DFT results

r2SCAN+rVV10 with HSE06 band edges run on hexagonal carbon(0001)/orthorhombic cesium sulfide (001) (remark: this method failed a lab check: a barrier's change between two metals on one substrate) finished: electron barrier = 2.71 eV, hole barrier = 0.510 eV
r2SCAN with HSE06 band edges run on film of Sc3Si5 on AlGaAs2(001) (remark: this method failed a lab check: a barrier's change between two contacts on one III–V crystal; this method failed a lab check: a barrier's change between two nitrides or other such compounds on Si or Ge) finished: electron barrier = 0.822 eV, hole barrier = 0.917 eV
r2SCAN+rVV10 with HSE06 band edges run on hexagonal Ti3Se4(10-10)/monoclinic arsenic telluride (001) (remark: this method failed a lab check: a barrier's change between two metals on one substrate) finished: electron barrier = 0.231 eV, hole barrier = 0.434 eV
r2SCAN+rVV10 with HSE06 band edges run on Pm-3m CoAl(110) on P63/mmc K3P(10-10) (remark: this method failed a lab check: a barrier's change between two metals on one substrate) finished: electron barrier = 0.473 eV, hole barrier = 0.400 eV
r2SCAN+rVV10 with HSE06 band edges run on monolayer BiOI on Zn(0001) (remark: this method failed a lab check: a barrier's change between two contacts, against spectra) finished: electron barrier = -0.305 eV, hole barrier = 2.36 eV
r2SCAN+rVV10 with HSE06 band edges run on monolayer germanium selenide on a zirconium silicon telluride electrode (remark: this method failed a lab check: a barrier's change between two contacts, against spectra) finished: electron barrier = 1.55 eV, hole barrier = 0.319 eV
r2SCAN+rVV10 with HSE06 band edges run on fluorite-structured thorium dioxide (111) covered by Cu3Au(111) finished: electron barrier = 2.74 eV
r2SCAN+rVV10 with HSE06 band edges run on hexagonal yttrium disilicide (10-10)/tetragonal germanium dioxide (100) (remark: this method failed a lab check: a barrier's change between two metals on one substrate) finished: electron barrier = -0.225 eV, hole barrier = 3.98 eV
r2SCAN+rVV10 with HSE06 band edges run on Pm-3n V3Ge(100) on Aea2 Si2CN4(100) (remark: this method failed a lab check: a barrier's change between two metals on one substrate) finished: electron barrier = 2.81 eV, hole barrier = 2.96 eV
r2SCAN with HSE06 band edges run on film of calcium on gallium phosphide (001) (remark: this method failed a lab check: a barrier's change between two contacts on one III–V crystal; this method failed a lab check: a barrier's change between two nitrides or other such compounds on Si or Ge) finished: electron barrier = 0.696 eV, hole barrier = 1.54 eV
r2SCAN+rVV10 with HSE06 band edges run on hexagonal carbon(0001)/trigonal tin diselenide (0001) (remark: this method failed a lab check: a barrier's change between two metals on one substrate) finished: electron barrier = 0.206 eV, hole barrier = 1.06 eV
r2SCAN+rVV10 with HSE06 band edges run on orthorhombic iron carbide (011)/tetragonal MgAs4(100) (remark: this method failed a lab check: a barrier's change between two metals on one substrate) finished: electron barrier = 0.954 eV, hole barrier = 0.448 eV
r2SCAN with HSE06 band edges run on film of Hf5Ge3 on silicon(001) finished: electron barrier = 0.269 eV, hole barrier = 0.850 eV
r2SCAN+rVV10 with HSE06 band edges run on hexagonal yttrium disilicide (10-11)/orthorhombic Ca3Ti2O7(110) (remark: this method failed a lab check: a barrier's change between two metals on one substrate) finished: electron barrier = 0.256 eV, hole barrier = 3.78 eV
r2SCAN+rVV10 with HSE06 band edges run on monolayer platinum disulfide on an antimony(01-12) electrode (remark: this method failed a lab check: a barrier's change between two contacts, against spectra) finished: electron barrier = 0.625 eV, hole barrier = 2.03 eV
r2SCAN+rVV10 with HSE06 band edges run on cubic platinum(111)/tetragonal germanium dioxide (110), fit 3 (remark: this method failed a lab check: a barrier's change between two metals on one substrate) finished: electron barrier = 0.897 eV, hole barrier = 2.85 eV